With r2SCAN+rVV10, we obtain for polar orthorhombic (Pca21) ZrO2 with uncompensated vacancies on 1.56% of the O sites ((111) film at 0% biaxial strain, Zr32O63 cell, uniform polarization reversal with oxygen crossing the cation planes, through Pbcm) (remark: not checked against measurements) a polarisation switching barrier of 125.1 meV per formula unit, an energy of the polarization-reversed state with respect to the starting state, for a fixed dopant arrangement of 0.1 meV per formula unit, a spontaneous polarisation along c, taken as half the switched charge of 65.4 μC/cm² and an out-of-plane P_s of 38.2 μC/cm².
With r2SCAN+rVV10 on r2SCAN geometries, we obtain for one impact of a neutral 25 eV Kr atom on free-standing single-layer hexagonal BN (incident along the normal, on a line that passes 0.71 Å from B at the top and 0.73 Å from N at the top, slab at 0 K, at the moment of the greatest force on the projectile) (remark: not checked against measurements; one trajectory, not a mean) a relative potential energy (reference: substrate at rest, projectile far from the surface) of 8.87 eV.
With r2SCAN+rVV10, we obtain for a shorted capacitor of wurtzite ZnO (0001) between N-ended ZrN(111) electrodes (8 cation planes thick, rock-salt ZrN strained to fit the film, abrupt single-domain model) (remark: not checked against measurements) a lowest eigenvalue of the in-plane strain tensor of the electrode matched to the film (tension positive) of -0.3 % and a maximum principal strain of the electrode matched to the film (tensile positive) of -0.3 %.
With ωB97M-V//r2SCAN+rVV10, we obtain for the reaction Al(OH)2* + F* → AlF(OH)2(g) at the added Al atom (originally bonded to 5 F) on defective α-AlF₃(011̄2) surface with one AlF₃ added as an ad-unit (1.92 nm^2 surface supercell) (remark: not checked against measurements) an etch product desorption energy of 4.09 eV.
With ωB97M-V/SMD//B3LYP-D4 with no outer waters and a literature proton hydration energy, we obtain for H⁺ release from aqueous [Ce(C₂H₆O₇P₂)(OH)(H₂O)₅]⁺ with elimination of H₂O to form dissolved [Ce(C₂H₅O₇P₂)(OH)(H₂O)₄] (ligand, in any protonation state: 1-hydroxyethane-1,1-diphosphonate) (remark: this method missed its lab check; the method's mean absolute error on like measurements is 4.1 log units) a pKa value at 25 °C of 0.7 and a standard reaction free energy ΔG° at 25 °C of 3.8 kJ/mol.
With HSE06, we obtain for O_i near the o-Hf₀.₅Zr₀.₅O₂(100)/a-SiO₂ interface (0.1 Å into the orthorhombic Hf0.5Zr0.5O2 from interface 1, bonded to 2 Hf + 1 Zr at charge +1, bonded to 1 Hf + 1 Si + 1 Zr at charge -2) (remark: one site in one model; the defect moves or rebonds away from this site; this method missed its lab check) an isotropic 17O hyperfine parameter at the most spin-polarized atom in charge state +1 of -49.3 MHz.
With r2SCAN on HSE06 geometries, we obtain for Al on Si's site next to Ti on Hf's site in HfSiO4 [I41/amd] (charge 0, spin 1/2, about Cs symmetry, nucleus: Al with 4 O at 1.70 to 1.83 Å, part of the defect, 1.83 Å from the atom with the most spin) a site spin magnetisation (Voronoi-cell integration) of -0.007 electrons.
Calculations on Cu replacing Sb (CuSb) in orthorhombic antimony selenide (Wyckoff position 4c, coordinated by 5 Se at an average distance of 2.84 Å) with r2SCAN+rVV10 with HSE06 band edges (remark: a charge may not be stable; such peaks were too low in GaN; this method missed its lab check on levels) yield an emission maximum assuming radiative electron capture by a center of charge -1 of 0.52 eV.
With ωB97M-V/SMD//B3LYP-D4, we obtain for the solution-phase reaction H₂O + Si(OH)₃(CH₂F) → CH₃F + Si(OH)₄ (solvent: water) (1 M undissociated species in pure water, implicit solvent only) (remark: checked against only a few measurements) a Gibbs free energy of reaction at 25 °C of -121.9 kJ/mol and a reaction energy (electronic, no ZPE or thermal corrections) of -113.1 kJ/mol.
Calculations on an O atom (bonded to 4 Zn; 3.73 Å from the defect) at an O vacancy holding two H (charge +2; as one H on metal and a hydroxyl; the missing O was bonded to 1 Ga and 3 Zn; nearest metals Zn at 1.9 Å, Zn at 2.0 Å, Zn at 2.3 Å, Ga at 3.1 Å and Zn at 3.4 Å) in amorphous 2:1:3 indium-gallium-zinc oxide with HSE06 on r2SCAN geometries (remark: such values missed their lab check; a learned potential made the glass) yield a nuclear quadrupole coupling constant C_Q of ¹⁷O of -1.55 MHz.
Calculations on P42/nmc tetragonal HfO₂, Mg on 6.25% of cation sites, compensating O vacancies on 3.12% of O sites (-2% biaxial strain relative to the polar phase's (111) plane, lowest-energy orientation for this phase, one Hf₃₀Mg₂O₆₂ SQS cell) with HSE06 on r2SCAN+rVV10 geometries (remark: not checked against measurements; the tetragonal cell is distorted, and is tetragonal only on average) yield a computed VBM–CBM gap (counting any defect levels) of 6.1 eV.
With HSE06 on r2SCAN geometries, we obtain for an O atom (bonded to 2 In and 1 Ga; 2.96 Å from the defect) at an O vacancy holding one H (charge +1; as H on metal; the missing O was bonded to 3 In and 1 Zn; nearest metals In at 2.2 Å, In at 2.3 Å, Zn at 2.5 Å, In at 2.6 Å and Ga at 3.3 Å) in amorphous 4:1:1 indium-gallium-zinc oxide (remark: such values missed their lab check; a learned potential made the glass) a nuclear quadrupole coupling constant C_Q of ¹⁷O of 3.85 MHz.
Calculations on I loss from SiI₃* to give SiI₂* and I* on the Si-terminated (101̄1) facet of hexagonal-phase MoSi₂ with harmonic transition-state theory on rev-vdW-DF2 (remark: this method missed its lab check on barriers; the surface itself rearranges; an adsorbate has partly split; further bonds break past the saddle) yield a log10 of the forward rate constant in s⁻¹ at 200 °C of 12.3, a log10 of the forward rate constant in s⁻¹ at 300 °C of 12.4 and a log10 of the forward rate constant in s⁻¹ at 400 °C of 12.4.
With LAK on r2SCAN geometries, we obtain for a Ga atom (bonded to 4 O; 2.76 Å from the defect) at an O vacancy holding one H (charge +1; as H on metal; the missing O was bonded to 1 Ga and 3 Zn; nearest metals Ga at 1.9 Å, Zn at 2.1 Å, Zn at 2.7 Å, Ga at 2.8 Å and Zn at 3.1 Å) in amorphous gallium-zinc oxide (1:1 Ga:Zn) (remark: such values missed their lab check; a learned potential made the glass) a C_Q(⁷¹Ga) of 20.1 MHz.
Calculations on C replacing S (CS) in tungstenite (tungsten disulfide) [P6₃/mmc, hexagonal] (2H polytype, at the measured lattice, charge -2, C3v symmetry, local vibrational mode: the highest of 3, 2-fold degenerate) with PBEsol yield a harmonic frequency of 639 cm-1.
Calculations on a substrate-free film of 7 cation layers cut parallel to (0001) from a wurtzite-type ZnO crystal (P63mc) (2×2 cell, with 2 × (OH⁻ added on the positive face and H⁺ added on the negative face), doped with 1 Ga for Zn and 1 N for O per 36 Å² cell, dopants in the outermost cation layer at the polarization's negative face) with r2SCAN on r2SCAN+rVV10 geometries (remark: not checked against measurements; sensitive to the arrangement of H) yield a change in vacuum-level discontinuity on dopant incorporation (surface with positive polarization charge minus surface with negative polarization charge) of 0.01 eV.
With r2SCAN, we obtain for the recoil ejection of MoCl from the surface of Cl/Mo(110) at a coverage of 3.6 atoms/nm² (kick along the outward normal to the group MoCl as a whole with ligands that it shared with its neighbours, which has 10 Mo-Mo and 2 Cl-Mo bonds to the surface and whose Mo lies 1.92 Å below the highest atom, 0.84 nm² cell at 0 K) a ⟨d(Mo-Mo)⟩ to the surface before the kick of 2.87 angstrom, a pre-kick mean Cl-Mo bond length to the surface of 2.56 angstrom, a Mo-Cl bond length within the group before the kick of 2.58 angstrom, a summed Bader atomic charges of the moiety before the momentum kick of -0.50 e, a Bader charge on the kicked Mo atom before the kick of 0.12 e and a mean Bader charge ⟨q_Mo⟩ of its bonding partners before the recoil of 0.08 e.
With HISS + one-dimensional multiphonon theory with HSE06 coupling, we obtain for Au on In's site in bixbyite In2O3 [Ia-3] (on the In site with 6 O neighbours at a mean 2.19 Å, net spin 1 μB at charge +1 and 0 μB at charge 0, in a metastable form at charge +1) (remark: one charge is never the lowest (negative U); other routes probably dominate; such values missed their lab check badly, and real capture can be far faster) a direct nonradiative multiphonon electron capture cross section at room temperature, initial charge state +1 of 1.5e-16 cm².
With r2SCAN, we obtain for VSi2 [P6222] (C40 structure, in shear on (11-21) along [-12-1-3], other stresses relaxed) (remark: this method missed its lab check) an ideal shear strength (first maximum of the true stress) of 23.1 GPa and a ratio of ideal shear strength to shear modulus of 0.145.
Calculations on a Ga atom (bonded to 4 O; 3.58 Å from the defect) at an O vacancy holding one H (charge +1; as H on metal; the missing O was bonded to 3 Ga; nearest metals Ga at 1.7 Å, Ga at 1.9 Å, Ga at 2.4 Å, Ga at 3.6 Å and Ga at 3.8 Å) in amorphous 1:4:1 indium-gallium-zinc oxide with HSE06 on r2SCAN geometries (remark: such values missed their lab check; a learned potential made the glass) yield a C_Q(⁷¹Ga) of -24.0 MHz.
With r2SCAN + transition-state theory, we obtain for interstitial N₂ in amorphous In-Zn-O (In:Zn = 5:1) (mean over near-void sites) (remark: a learned potential made the glass; not checked against measurements; a lower hop is often missed; one hop doesn't show how mobile it is) a log₁₀(k/s⁻¹) of the lowest-barrier N₂ migration hop at 100 °C, q = 0 of -11.6, a log₁₀(k/s⁻¹) of the lowest-barrier N₂ migration hop at 250 °C, q = 0 of -4.7 and a log₁₀(k/s⁻¹) of the lowest-barrier N₂ migration hop at 400 °C, q = 0 of -0.8.
With PBEsol, we obtain for Se replacing O (SeO) in alpha-alumina [R3̄c, rhombohedral] (charge state +4, Se relaxed off-center, resembling an interstitial–vacancy pair) an interatomic distance between Se and the closest of the oxygen atoms neighboring it or its unrelaxed position of 1.77 angstrom, a Se–O stretching force constant for the nearest O among the neighbors of Se and of its initial site of 20.1 eV/Å², a 2nd shortest Se–O distance, counting neighbors of Se and of its unrelaxed position of 1.78 angstrom, a spring constant for stretching between selenium and the 2nd closest oxygen atom adjacent to it or to its initial position of 18.8 eV/Å², an interatomic distance between Se and the closest of the aluminum atoms neighboring it or its unrelaxed position of 2.47 angstrom and a Se–Al stretching force constant for the nearest Al among the neighbors of Se and of its initial site of 5.5 eV/Å².
Calculations on the gas-phase oxidative addition Ru(cymene) + PH3 → RuH(cymene)(PH2) (cymene: p-cymene) with ωB97X-D3(BJ) (ωB97X-V for some structures) yield a 298 K reaction entropy at 1 bar of -171.3 J/(mol K) and a change in zero-point energy on reaction of 12.1 kJ/mol.
With r2SCAN, we obtain for substitutional P at the Σ5(210)[001] symmetric tilt grain boundary in fcc Cu (1 P atom per 0.14 nm² of GB, loaded normal to the GB at 0 K, lateral dimensions fixed, 30-site bicrystal, minimum width 3.6 Å, GB spacing 12 Å, strain relative to the clean bicrystal length, tension positive) a normal component of stress at 12% extension of 13.1 GPa, a normal component of stress at 15% extension of 11.8 GPa and a normal component of stress at 18% extension of 13.4 GPa.
With harmonic transition-state theory on optB88-vdW//rev-vdW-DF2, we obtain for the reaction HfCpCl3* + SiI3* → HfCpCl2* + SiClI3* on Si-terminated HfSi(210) (axes b < c < a) (remark: the same calculation in rev-vdW-DF2 missed its lab check on barriers; an adsorbate has partly split; a pose with a barely broken bond is lower; the barrier may be too low, as DFT didn't follow the whole path) a base-10 logarithm of the per-site reverse rate constant in s⁻¹ at 300 °C and unit coverages of 0.9.
Calculations on the band of the wag of H bonded to two B (mixed with the twist of BH2 bonded to B and N; wag of BH2 bonded to B and N; one mode per cell) at the reacting site after the step N-H* + B2H6 → N-B2H5* + H2 on β-Si₃N₄(0001) with surface densities of 6.0 nm⁻² for NH₂ and 6.0 nm⁻² for NH (supercell cross-section 1.5 nm²) with r2SCAN+rVV10 (remark: the product may have lower forms) yield a contrib. of named motion to band of 31 %.
With r2SCAN on HSE06 geometries, we obtain for C on O's site next to In on Hf's site in monoclinic HfO2 [P21/c] (charge 0, spin 1/2, on the O site with 3 Hf at a mean 2.08 Å, about C1 symmetry, nucleus: C with 1 O at 1.45 Å, 1 In at 2.10 Å and 1 Hf at 2.24 Å, part of the defect and with the most spin) (remark: in a test radical the isotropic part was over 25% off the all-electron value) a carbon-13 contact hyperfine coupling of 174 MHz and an axial component b of the carbon-13 hyperfine tensor (A∥ = a + 2b) of 69.9 MHz.
Calculations on Ga_Mg-doped MgZnO₂ (Pmc2_1, 3.12% of Mg sites, 6.6×10^20 cm^-3) (chemically ordered alloy, periodic neutral impurities, r2SCAN lattice of the undoped host, spin-orbit coupling neglected) with TASK on r2SCAN geometries (remark: not checked against measurements) yield a doping shift ΔE_v of the lowest-energy component of the split VB edge of -0.046 eV, a spectral weight of the lowest sublevel of the split valence band edge of 26 %, a shift of the second-lowest VBM sublevel (doped − undoped) of 0.008 eV and a spectral weight (SW) of the second lowest of the levels split from the top of the valence band of 67 %.
With harmonic transition-state theory on optB88-vdW//rev-vdW-DF2, we obtain for *CH₂CHCC → *CHCHCC + *H on Ni₂Al₃(101̄1) (Al-terminated) (remark: the same calculation in rev-vdW-DF2 missed its lab check on barriers) a log10 of the forward rate constant in s⁻¹ at 200 °C of 0.7, a log10 of the forward rate constant in s⁻¹ at 300 °C of 3.0, a log10 of the forward rate constant in s⁻¹ at 400 °C of 4.5 and a base-10 logarithm of the per-site reverse rate constant in s⁻¹ at 300 °C and unit coverages of 3.3.
Calculations on an O atom (neighbours Ga at 1.94 Å (which has 5 O), In at 2.20 Å (6 O), In at 2.22 Å (5 O), In at 2.46 Å (5 O); 1.55 Å from the defect) at an O vacancy (charge 0; the missing O was bonded to 2 In and 1 Ga; nearest metals Ga at 1.6 Å, In at 1.7 Å, In at 2.7 Å, In at 2.9 Å and Ga at 3.4 Å) in amorphous indium-gallium oxide (1:2 In:Ga) (spectral broadening 1 eV, measured ZnO peak used as the energy calibration standard) with r2SCAN with half a core hole (remark: not checked against measurements; a learned potential made the glass) yield a X-ray absorption cross-section σ at O K-edge peak 1 of 5 of 0.64 Mb, an O K-edge XANES peak height (absolute cross section, 2nd of 5 peaks) of 1.01 Mb, a peak absorption cross section σ_peak at the oxygen K edge (3rd peak out of 5) of 0.67 Mb, a cross section at the 4th of 5 maxima in the O K-edge XANES of 0.75 Mb and a cross section at the 5th of 5 maxima in the O K-edge XANES of 0.54 Mb.
With ωB97M-V/SMD//B3LYP-D4, we obtain for the cleavage of the Si–Si bond in the Si cluster model SiH₂(SiH₃)-SiH₃ by aqueous F⁻ (etchant at 1 mol/L, no additional explicit waters, associative path) (remark: this method missed its lab check; rough, as its top isn't a saddle; with so few waters the barrier may be far off) a gas-phase electronic term ΔE‡_gas of the Gibbs energy of activation at 25 °C of 79.5 kJ/mol, a continuum solvation contribution to the Gibbs energy of activation at 25 °C of -24.3 kJ/mol, a ΔZPE term of the free-energy barrier ΔG‡ at 25 °C of -3.1 kJ/mol, a ΔH‡_thermal (25 °C, excl. ZPE) of -0.6 kJ/mol and a −TΔ‡S (25 °C) of -0.3 kJ/mol.
Calculations on V_Ga near the SiO₂/GaN interface on the polar faces of GaN (1.2 Å into the GaN from interface 2 (N-face (0001̄) GaN against SiO₂), site bonded to 4 N) with HSE06 (remark: one site in one model; includes a wider rearrangement of the stack; not converged with the cell's size; this method missed its lab check; includes rebonding) yield a vertical transition level relative to the valence band maximum of GaN, q = +1 → 0 of 3.32 eV, a structural relaxation energy after vertical charging, q = +1 to q = 0 of 1.74 eV, a vertical transition level relative to the valence band maximum of GaN, q = 0 → +1 of 0.61 eV, a structural relaxation energy after vertical charging, q = 0 to q = +1 of 0.98 eV and a mass-weighted displacement ΔQ between charge states +1 and 0 of 5.7 amu^½ Å.